Q: What does DFT-PBE give for the (001) surface of CoNiGeSi in P21 (13.6 Å film)?
A: The N(E) within ~0.2 eV of EF is 0.411 states/eV per atom.

Q: What does DFT-PBE give for the (101) facet of φ-AgIn2 in I4/mcm (11.2 Å slab) (remark: doubtful)?
A: The N(E) within ~0.2 eV of EF is 0.373 states/eV per atom.

Task: estimate the AM05 result for the (110) surface of LiSc in P4/mmm (12.5 Å film).
Answer: N(E) within ~0.2 eV of EF 1.442 states/eV per atom

Q: What does DFT-PBEsol give for a sheet of Ti2S2Se in P-3m1 (1 layer) (remark: doubtful)?
A: The N(E) within ~0.2 eV of EF is 0.678 states/eV per atom.

Task: estimate the DFT-PBE result for a 2D sheet of NbWS4 in Cm (2L).
Answer: N(E) within ~0.2 eV of EF 0.452 states/eV per atom

Q: What does DFT-PBEsol give for rock-salt ZrN?
A: The N(E) within ~0.2 eV of EF is 0.335 states/eV per atom and the average vF is 10.17 10⁵ m/s.

Task: estimate the DFT (LDA) result for the (001) facet of C49 ZrSi2 (7.4 Å slab).
Answer: N(E) within ~0.2 eV of EF 0.405 states/eV per atom

Task: estimate the DFT-PBEsol result for the (110) facet of B1 TaC (12.6 Å slab).
Answer: N(E) within ~0.2 eV of EF 0.407 states/eV per atom

Task: estimate the DFT-PBE result for CuInSSe in P3m1.
Answer: N(E) within ~0.2 eV of EF 0.200 states/eV per atom and average vF 2.618 10⁵ m/s

Q: What does optB86b-vdW give for a 2D sheet of TiS2 in P-3m1 (4L) (remark: doubtful: the average over energy may be far from the value at the Fermi level itself, and can even change the other way)?
A: The N(E) within ~0.2 eV of EF is 0.169 states/eV per atom.

Task: estimate the DFT-PBE result for TiCuAl2 in Imm2.
Answer: N(E) within ~0.2 eV of EF 0.878 states/eV per atom and average vF 3.286 10⁵ m/s

Task: estimate the DFT-PBEsol result for the (100) surface of CoCu in C2/m (12.1 Å film).
Answer: N(E) within ~0.2 eV of EF 0.923 states/eV per atom, DOS spin polarization near EF -62.36 % and maximum local spin moment 1.617 Bohr magnetons

Task: estimate the DFT-PBEsol result for the (111) facet of L12 TiCo3 in Pm-3m (8.2 Å slab) (remark: doubtful).
Answer: N(E) within ~0.2 eV of EF 1.021 states/eV per atom and DOS spin polarization near EF -61.45 %

Task: estimate the SCAN result for 1T-TaS2.
Answer: N(E) within ~0.2 eV of EF 0.456 states/eV per atom and average vF 5.717 10⁵ m/s

Task: estimate the DFT-PBE result for the (100) facet of TiTaS2 in Imm2 (9.8 Å slab).
Answer: N(E) within ~0.2 eV of EF 0.935 states/eV per atom

Q: What does vdW-DF give for a (100) slab of CoCuAl (slab thickness of about 7 Å) (remark: doubtful)?
A: The N(E) within ~0.2 eV of EF is 0.967 states/eV per atom.

Q: What does r²SCAN+rVV10 give for Fe2CoNi in Cm?
A: The N(E) within ~0.2 eV of EF is 0.682 states/eV per atom, the average vF is 3.556 10⁵ m/s, the DOS spin polarization near EF is -60.57 % and the maximum local spin moment is 2.934 Bohr magnetons.

Task: estimate the r²SCAN+SOC result for La2Al2I in P63/mmc.
Answer: N(E) within ~0.2 eV of EF 0.363 states/eV per atom

Task: estimate the DFT-r2SCAN result for the (100) facet of WMoSi4 in Cmmm (9.1 Å slab).
Answer: N(E) within ~0.2 eV of EF 0.426 states/eV per atom

Task: estimate the DFT (LDA) result for a sheet of CuSnO2 in P4mm (3 layers) (remark: doubtful).
Answer: N(E) within ~0.2 eV of EF 0.338 states/eV per atom

Task: estimate the DFT-PBE result for the (110) surface of TiNbGe4 in F222 (4.4 Å film).
Answer: N(E) within ~0.2 eV of EF 0.517 states/eV per atom

Task: estimate the vdW-DF2 result for cubic TiC.
Answer: N(E) within ~0.2 eV of EF 0.146 states/eV per atom

Q: What does DFT-r2SCAN give for the (10-10) facet of MoAl5 in P6322 (12.7 Å slab)?
A: The N(E) within ~0.2 eV of EF is 0.336 states/eV per atom.

Task: estimate the PBE+D3(BJ) result for TiSnS4 in C2/m.
Answer: N(E) within ~0.2 eV of EF 0.165 states/eV per atom